Calculated properties

Formula, Space group, Case, Functional, Remark, Result, measured
CdCu, "Pm-3m, No. 221", +0.5% biaxial strain in the (001) plane, optB88-vdW, -, softest optical mode frequency at q = 0 (negative if unstable) 146.5 cm^-1, -
Sn3TiS6Se2, "Cm, No. 8", -, PET-MAD-S 1.6+D3(BJ) (machine-learned potential), -, softest optical mode frequency at q = 0 (negative if unstable) 55.00 cm^-1, -
GeBr2, -, sheet, revPBE, -, softest optical mode frequency at q = 0 (negative if unstable) 22.37 cm^-1, -
SnS, "Pnma, No. 62", -2.4% biaxial strain in the (010) plane, DFT-PBEsol, -, softest optical mode frequency at q = 0 (negative if unstable) 40.12 cm^-1, -
LiCsO, "Cmcm, No. 63", -, MACE-MPA-0 (machine-learned potential), doubtful: it relaxed to a cell whose proportions differ from the given one's by over 8%, softest optical mode frequency at q = 0 (negative if unstable) 42.75 cm^-1, -
PtTiS4, "P2/m, No. 10", -, PBE+D3(BJ), -, softest optical mode frequency at q = 0 (negative if unstable) -199.1 cm^-1, -
Ag3CuSn4, P-3m1, -, PET-OMat-S (machine-learned potential), -, softest optical mode frequency at q = 0 (negative if unstable) 42.34 cm^-1, -
GeCO4, "F-43m, No. 216", -, DFT-PBE, -, softest optical mode frequency at q = 0 (negative if unstable) -265.7 cm^-1; direction-averaged optical dielectric constant 2.632; zero-frequency electronic refractive index (directional average) 1.622; optical anisotropy Δn (ne − no) 0.000, -
HfSe2, -, sheet, PBE+D3(BJ), -, softest optical mode frequency at q = 0 (negative if unstable) 90.16 cm^-1, -
Mg4YSr, "P6_3mc, No. 186", -, PET-OMat-S (machine-learned potential), -, softest optical mode frequency at q = 0 (negative if unstable) 58.61 cm^-1, -
MgHgSeTe, "Pmm2, No. 25", -, DFT-PBE, -, softest optical mode frequency at q = 0 (negative if unstable) 28.91 cm^-1, -
TiSnPb2O6, "Fm-3m, No. 225", -, LDA+U, -, softest optical mode frequency at q = 0 (negative if unstable) -156.1 cm^-1, -
wurtzite CdSe, P63mc, -, DFT (LDA), -, softest optical mode frequency at q = 0 (negative if unstable) 29.83 cm^-1, -
InScYN3, "P3m1, No. 156", -, PET-OMat-S (machine-learned potential), -, softest optical mode frequency at q = 0 (negative if unstable) 99.25 cm^-1, -
K2SiF6, "Fm-3m, No. 225", +1% biaxial strain in the (111) plane, DFT (LDA), -, softest optical mode frequency at q = 0 (negative if unstable) 67.49 cm^-1; direction-averaged optical dielectric constant 2.012; zero-frequency electronic refractive index (directional average) 1.418; optical anisotropy Δn (ne − no) 0.000, "unstrained K2SiF6 (I1_1 type, Fm-3m): refractive index = 1.3391 (at 589 nm)"
SnSeTe, -, "sheet, +1.2% biaxial strain in its plane", DFT (LDA), -, softest optical mode frequency at q = 0 (negative if unstable) 82.14 cm^-1, -
MgIn3, Pm-3m, -, DFT (LDA), -, softest optical mode frequency at q = 0 (negative if unstable) 63.72 cm^-1, -
Ti2SrBaO6, "Amm2, No. 38", on the lattice of BaCaTi2O6, DFT-PBE, -, softest optical mode frequency at q = 0 (negative if unstable) 99.22 cm^-1; direction-averaged optical dielectric constant 5.807; zero-frequency electronic refractive index (directional average) 2.410, "Ba0.5Sr0.5TiO3 (alloy, Pm-3m): electronic permittivity = 5.72 (298 K, square of refractive index, film deposited at 40% OMR, refractive index squared), refractive index = 2.45 (film, at 470 nm, 298 K)"
α-GeTe, R3m, at 6 GPa, RPBE, -, softest optical mode frequency at q = 0 (negative if unstable) 76.77 cm^-1, -
ordered Zr0.5Hf0.5N, "P4/mmm, No. 123", -, DFT-PBE, -, softest optical mode frequency at q = 0 (negative if unstable) 172.2 cm^-1, -
SrCaAsCl, Pmmm, -, DFT (r2SCAN), -, softest optical mode frequency at q = 0 (negative if unstable) 50.38 cm^-1, -
CdZnAsI, R3m, -, DFT (LDA), -, softest optical mode frequency at q = 0 (negative if unstable) 31.80 cm^-1, -
AlYO3, "R3m, No. 160", -, SevenNet-0+D3(BJ) (machine-learned potential), -, softest optical mode frequency at q = 0 (negative if unstable) -80.77 cm^-1, -
β-GaS, -, -1.5% biaxial strain in the (0001) plane, PBEsol+D3(BJ), -, softest optical mode frequency at q = 0 (negative if unstable) 28.10 cm^-1, -
Sc2YN3, "I4/mmm, No. 139", +2.4% biaxial strain in the (001) plane, rev-vdW-DF2, -, softest optical mode frequency at q = 0 (negative if unstable) 88.79 cm^-1, -
ZnCdSeTe, "P3m1, No. 156", -, PET-OMAD-S (machine-learned potential), -, softest optical mode frequency at q = 0 (negative if unstable) 35.35 cm^-1, -
Na2Rb2PBr, "P4mm, No. 99", -, DFT-PBE, -, softest optical mode frequency at q = 0 (negative if unstable) 43.62 cm^-1, -
Zn5MgO6, "Cm, No. 8", -, MACE-MPA-0 (machine-learned potential), -, softest optical mode frequency at q = 0 (negative if unstable) 93.23 cm^-1, -
Ni6PtMn, "P4/mmm, No. 123", -, PET-OMat-S (machine-learned potential), -, softest optical mode frequency at q = 0 (negative if unstable) 116.2 cm^-1, -
ZnCd2MgTe4, "Pm, No. 6", -, PET-OMAD-S (machine-learned potential), -, softest optical mode frequency at q = 0 (negative if unstable) 29.10 cm^-1, -
Nb2CN, P4/mmm, -, DFT (r2SCAN), -, softest optical mode frequency at q = 0 (negative if unstable) 143.9 cm^-1, -
InS, C2/m, -1% biaxial strain in the (001) plane, PBE+D3(BJ), -, softest optical mode frequency at q = 0 (negative if unstable) 56.42 cm^-1, -